Computed values

Crystal & Symmetry & Theory & Fermi-level limit for hole doping, measured upward from the top of the valence band [eV] & n-type doping limit (E_CBM − E_F) [eV] \\
\hline
Ba1 Ga2 Se4 & Cccm, #66 & the study of doping limits (r2SCAN, against HSE06's band edges) & 0.11 & -0.06 \\
Cu2 Mg1 Sn1 Te4 & I-42m, #121 & the study of doping limits (r2SCAN+rVV10, against HSE06's band edges) & -0.02 & 0.50 \\
defect chalcopyrite zinc gallium selenide & - & the study of doping limits (r2SCAN+rVV10, against HSE06's band edges) & 0.64 & 0.52 \\
Te2O5 (ditellurium pentoxide) & P21, #4 & the study of doping limits (r2SCAN+rVV10, against HSE06's band edges) & 0.92 & 0.07 \\